Q: What does PBE-D4 give for Cd(bipyridine)[Pt(CN)4] at +1.1% strain?
A: The Eb(SO2) is 65.1 kJ mol⁻¹, the Eb(N2O) is 28.2 kJ mol⁻¹, the mass density is 1.31 g/cm^3 and the maximum diameter of a sphere that can diffuse through is 4.1 Å.